Computed values

With PET-MAD-S 1.6 (machine-learned potential), we obtain for tetragonal perovskite BaTiO₃ ((001)-plane biaxial strain: -2.4%) an E_strain of 12.59 meV atom⁻¹ and a mean in-plane normal stress in the tension-positive convention of -6.139 GPa.